DFT results

[WC] dichromium carbide (I4/mcm), lattice fixed to that of Cr2B: DOS within ~0.2 eV of EF = 0.891 states/eV per atom
[r2SCAN-L] Ti2TaS2Se4 (P3m1) (remark: doubtful: it includes the strain energy of another functional's geometry): E_form = -1.12 eV atom⁻¹